DFT results

Crystal	Symmetry	System	Method	Remark	Cell volume per atom [A^3/atom]
NbAg3	P4/nmm	-	r2SCAN	doubtful: two programs disagree under PBEsol	17.7
MoCo$_{8}$	I4/mmm, No. 139	-	HSE06	-	12.3
ZrSiC$_{2}$	P3m1, No. 156	at 5 GPa	revTPSS	-	12.9
Ba2SrCdS4	P2/m	-	r²SCAN+SOC	-	28.2
Nb$_{4}$VCrC$_{2}$N$_{4}$	Cm, No. 8	-1.5% biaxial strain in the (100) plane	r²SCAN+SOC	-	10.0
BaSrMg$_{4}$Cu$_{4}$	Cmmm, No. 65	-	HSE06	-	23.7
Ca2PdPtH8	C2/m	-	AM05	-	10.5
CrC	Fm$\bar{3}$m, No. 225	+0.8% biaxial strain in the (110) plane	HSE06	-	8.8